At the LDA level, a (0001) film of TaSi2 (about 9 Å thick, with W for the outermost Ta) shows a D(E) averaged from about 0.2 eV below to about 0.2 eV above E<sub>F</sub> of 0.600 states/eV per atom.
At the PBE level, HfZrTiN<sub>3</sub> (010) (Imm2) (8.9 Å film) shows a D(E) averaged from about 0.2 eV below to about 0.2 eV above E<sub>F</sub> of 0.453 states/eV per atom.
At the PBE+D3(BJ) level, a sheet of Hf2VSe6 (C2/m) (1 layer) shows a D(E) averaged from about 0.2 eV below to about 0.2 eV above E<sub>F</sub> of 0.500 states/eV per atom, a spin polarisation in the vicinity of the Fermi level of 81.44 % and a largest single-site spin moment (m<sub>max</sub>) of 1.232 Bohr magnetons.
At the PBEsol level, FeGa (110) (Pm-3m) (6.1 Å film) shows a D(E) averaged from about 0.2 eV below to about 0.2 eV above E<sub>F</sub> of 1.157 states/eV per atom, a spin polarisation in the vicinity of the Fermi level of -57.85 % and a largest single-site spin moment (m<sub>max</sub>) of 1.948 Bohr magnetons.
At the r2SCAN level, the (110) surface of TaCo2Al (P4/mmm) (3.9 Å film) shows a D(E) averaged from about 0.2 eV below to about 0.2 eV above E<sub>F</sub> of 0.970 states/eV per atom.
At the PBEsol level, Ru<sub>2</sub>ZnGe (110) (P4/mmm) (6.3 Å film) shows a D(E) averaged from about 0.2 eV below to about 0.2 eV above E<sub>F</sub> of 1.220 states/eV per atom.
According to LDA, Ag<sub>2</sub>PdSn (100) (Pmmn) (9.4 Å film) has a D(E) averaged from about 0.2 eV below to about 0.2 eV above E<sub>F</sub> of 0.387 states/eV per atom.
According to r2SCAN+rVV10, Nb<sub>3</sub>B<sub>2</sub> (100) (P4/mbm) (12.4 Å film) has a D(E) averaged from about 0.2 eV below to about 0.2 eV above E<sub>F</sub> of 0.458 states/eV per atom.
At the optB88-vdW level, MoGeSi (110) (I4mm) (6.9 Å film) shows a D(E) averaged from about 0.2 eV below to about 0.2 eV above E<sub>F</sub> of 0.686 states/eV per atom.
At the PBE level, the (010) surface of HfMoSi (Pnma) (6.9 Å film) shows a D(E) averaged from about 0.2 eV below to about 0.2 eV above E<sub>F</sub> of 0.573 states/eV per atom.
At the optB88-vdW level, the (100) surface of Ir2B3 (C2/m) (20.9 Å film) shows a D(E) averaged from about 0.2 eV below to about 0.2 eV above E<sub>F</sub> of 0.284 states/eV per atom.
According to r2SCAN, IrNiGaBi (100) (Pmn2<sub>1</sub>) (3.9 Å film) has a D(E) averaged from about 0.2 eV below to about 0.2 eV above E<sub>F</sub> of 0.544 states/eV per atom.